{"formula": "Nb2WMo2", "sg": "Cmcm", "xc": "r2SCAN meta-GGA", "absorption of a small sphere in water (400 to 700 nm) [μm²/μm³]": 11, "absorption of a small sphere in water (700 to 1350 nm) [μm²/μm³]": 3.8}
{"formula": "CoNiTi2", "sg": "P4/mmm", "xc": "r2SCAN meta-GGA", "absorption of a small sphere in water (400 to 700 nm) [μm²/μm³]": 9.4, "absorption of a small sphere in water (700 to 1350 nm) [μm²/μm³]": 7.9}
{"formula": "AuCuTe2", "sg": "I-42d", "xc": "r²SCAN+rVV10", "absorption of a small sphere in water (400 to 700 nm) [μm²/μm³]": 47, "absorption of a small sphere in water (700 to 1350 nm) [μm²/μm³]": 4.4}
{"formula": "BiSb4Sn5", "sg": "I4/mmm", "xc": "r²SCAN+rVV10", "absorption of a small sphere in water (400 to 700 nm) [μm²/μm³]": 5.0, "absorption of a small sphere in water (700 to 1350 nm) [μm²/μm³]": 1.4}
{"formula": "CaIrInSn", "sg": "C2/m", "xc": "r2SCAN meta-GGA", "absorption of a small sphere in water (400 to 700 nm) [μm²/μm³]": 19, "absorption of a small sphere in water (700 to 1350 nm) [μm²/μm³]": 6.4}
{"formula": "CuGe3La2", "sg": "P-6m2", "xc": "r2SCAN meta-GGA", "absorption of a small sphere in water (400 to 700 nm) [μm²/μm³]": 16, "absorption of a small sphere in water (700 to 1350 nm) [μm²/μm³]": 5.0}
{"formula": "Ba2BiIrO6", "sg": "Fm-3m", "xc": "r2SCAN meta-GGA", "absorption of a small sphere in water (400 to 700 nm) [μm²/μm³]": 4.3, "absorption of a small sphere in water (700 to 1350 nm) [μm²/μm³]": 1.0}
{"formula": "Ir6MgTa5", "sg": "Immm", "xc": "r2SCAN meta-GGA", "absorption of a small sphere in water (400 to 700 nm) [μm²/μm³]": 8.7, "absorption of a small sphere in water (700 to 1350 nm) [μm²/μm³]": 3.0}
{"formula": "SrPdCuSn2", "sg": "I-4m2", "xc": "r2SCAN meta-GGA", "absorption of a small sphere in water (400 to 700 nm) [μm²/μm³]": 23, "absorption of a small sphere in water (700 to 1350 nm) [μm²/μm³]": 8.7}
{"formula": "Fe4VY", "sg": "F-43m", "xc": "r2SCAN meta-GGA", "absorption of a small sphere in water (400 to 700 nm) [μm²/μm³]": 15, "absorption of a small sphere in water (700 to 1350 nm) [μm²/μm³]": 3.5}
{"formula": "AsHf4N2Sn", "sg": "P-6m2", "xc": "r2SCAN meta-GGA", "absorption of a small sphere in water (400 to 700 nm) [μm²/μm³]": 15, "absorption of a small sphere in water (700 to 1350 nm) [μm²/μm³]": 5.4}
{"formula": "NbZn", "sg": "P4/mmm", "xc": "r2SCAN meta-GGA", "absorption of a small sphere in water (400 to 700 nm) [μm²/μm³]": 11, "absorption of a small sphere in water (700 to 1350 nm) [μm²/μm³]": 5.9}
{"formula": "CuPt9Ti2", "sg": "P4/mmm", "xc": "r2SCAN meta-GGA", "absorption of a small sphere in water (400 to 700 nm) [μm²/μm³]": 8.0, "absorption of a small sphere in water (700 to 1350 nm) [μm²/μm³]": 2.7}
{"formula": "C2GeNb4", "sg": "Cmcm", "xc": "r2SCAN meta-GGA", "absorption of a small sphere in water (400 to 700 nm) [μm²/μm³]": 14, "absorption of a small sphere in water (700 to 1350 nm) [μm²/μm³]": 4.1}
{"formula": "BaGa2Ni4Y2", "sg": "C2/m", "xc": "r2SCAN meta-GGA", "absorption of a small sphere in water (400 to 700 nm) [μm²/μm³]": 20, "absorption of a small sphere in water (700 to 1350 nm) [μm²/μm³]": 6.1}
{"formula": "Ag2LaMg3", "sg": "P6/mmm", "xc": "r2SCAN meta-GGA", "absorption of a small sphere in water (400 to 700 nm) [μm²/μm³]": 26, "absorption of a small sphere in water (700 to 1350 nm) [μm²/μm³]": 4.5}
{"formula": "Ca5ScIn6", "sg": "Immm", "xc": "r2SCAN meta-GGA", "absorption of a small sphere in water (400 to 700 nm) [μm²/μm³]": 19, "absorption of a small sphere in water (700 to 1350 nm) [μm²/μm³]": 6.1}
{"formula": "CaGa5Pd", "sg": "P4/mmm", "xc": "r2SCAN meta-GGA", "absorption of a small sphere in water (400 to 700 nm) [μm²/μm³]": 13, "absorption of a small sphere in water (700 to 1350 nm) [μm²/μm³]": 3.2}
{"formula": "Y2RhBi", "sg": "P21/m", "xc": "r²SCAN+rVV10", "absorption of a small sphere in water (400 to 700 nm) [μm²/μm³]": 15, "absorption of a small sphere in water (700 to 1350 nm) [μm²/μm³]": 4.9}
{"formula": "Hf2PtV", "sg": "P4/mmm", "xc": "r2SCAN meta-GGA", "absorption of a small sphere in water (400 to 700 nm) [μm²/μm³]": 14, "absorption of a small sphere in water (700 to 1350 nm) [μm²/μm³]": 5.7}
{"formula": "MnNiIr2", "sg": "P4/mmm", "xc": "r2SCAN meta-GGA", "absorption of a small sphere in water (400 to 700 nm) [μm²/μm³]": 8.2, "absorption of a small sphere in water (700 to 1350 nm) [μm²/μm³]": 3.2}
{"formula": "BaFN2", "sg": "Pmmn", "xc": "r2SCAN meta-GGA", "absorption of a small sphere in water (400 to 700 nm) [μm²/μm³]": 0.15, "absorption of a small sphere in water (700 to 1350 nm) [μm²/μm³]": 25}
{"formula": "IrPZr", "sg": "Pnma", "xc": "r2SCAN meta-GGA", "absorption of a small sphere in water (400 to 700 nm) [μm²/μm³]": 9.8, "absorption of a small sphere in water (700 to 1350 nm) [μm²/μm³]": 2.4}
{"formula": "CuIr2Te4", "sg": "Fd-3m", "xc": "r2SCAN meta-GGA", "absorption of a small sphere in water (400 to 700 nm) [μm²/μm³]": 11, "absorption of a small sphere in water (700 to 1350 nm) [μm²/μm³]": 5.7}
{"formula": "hexagonal iron monostannide", "xc": "r2SCAN meta-GGA", "absorption of a small sphere in water (400 to 700 nm) [μm²/μm³]": 21, "absorption of a small sphere in water (700 to 1350 nm) [μm²/μm³]": 5.7}
{"formula": "FeZnZr2", "sg": "P4/mmm", "xc": "r2SCAN meta-GGA", "absorption of a small sphere in water (400 to 700 nm) [μm²/μm³]": 12, "absorption of a small sphere in water (700 to 1350 nm) [μm²/μm³]": 6.0}
{"formula": "Sc4RhPt2Ag", "sg": "R-3m", "xc": "r2SCAN meta-GGA", "absorption of a small sphere in water (400 to 700 nm) [μm²/μm³]": 28, "absorption of a small sphere in water (700 to 1350 nm) [μm²/μm³]": 6.2}
{"formula": "ReTiW", "sg": "Cmcm", "xc": "r2SCAN meta-GGA", "absorption of a small sphere in water (400 to 700 nm) [μm²/μm³]": 9.1, "absorption of a small sphere in water (700 to 1350 nm) [μm²/μm³]": 4.2}
{"formula": "Ag5In2Mg2", "sg": "Amm2", "xc": "r2SCAN meta-GGA", "absorption of a small sphere in water (400 to 700 nm) [μm²/μm³]": 9.6, "absorption of a small sphere in water (700 to 1350 nm) [μm²/μm³]": 3.8}
{"formula": "LiBa2Pd4Bi3", "sg": "P-4m2", "xc": "r²SCAN+rVV10", "absorption of a small sphere in water (400 to 700 nm) [μm²/μm³]": 22, "absorption of a small sphere in water (700 to 1350 nm) [μm²/μm³]": 9.0}
{"formula": "Ba2Cu4Ge3In", "sg": "P-4m2", "xc": "r2SCAN meta-GGA", "absorption of a small sphere in water (400 to 700 nm) [μm²/μm³]": 23, "absorption of a small sphere in water (700 to 1350 nm) [μm²/μm³]": 6.9}
{"formula": "IrSi3Tb", "sg": "I4mm", "xc": "r2SCAN meta-GGA", "absorption of a small sphere in water (400 to 700 nm) [μm²/μm³]": 11, "absorption of a small sphere in water (700 to 1350 nm) [μm²/μm³]": 4.7}